According to HSE06, the (110) surface of zinc-blende CdTe (space group F-43m) (11.7 Å film) has a theoretical smallest direct gap of 2.010 eV. Experiment gives bulk CdTe (sphalerite, F-43m) a band gap of 1.5 eV (at Γ).

At the PBE+D3(BJ) level, the point defect Mo_i^0 in ordered W0.5Mo0.5S2 (space group P-6m2) (supercell size: 24 atoms) shows a largest shift of a host atom of 0.962 Å.